Simulation summary

1. tetragonal TiNbSi2As2 (P4mm): HSE06 formation energy -0.71 eV per atom
2. rhombohedral Li5HF4 (R-3m), +2% biaxial strain in the (0001) plane: r2SCAN lowest optical phonon at the zone centre (negative if imaginary) 110.7 cm⁻¹, mean electronic relative permittivity 2.224, long-wavelength refractive index (mean over directions) 1.491, birefringence (extraordinary less ordinary index) -0.043
3. tetragonal intermetallic MoPt3 (I4/mmm): HSE06 lowest optical phonon at the zone centre (negative if imaginary) 125.0 cm⁻¹
4. triclinic RbAsH (P-1): HSE06 volume 26.8 Å³ per atom